L10 VIr (space group P4/mmm), Ni substituting for Ir, 1 in 16
functional: r2SCAN+rVV10
energy of substitution: 0.64 eV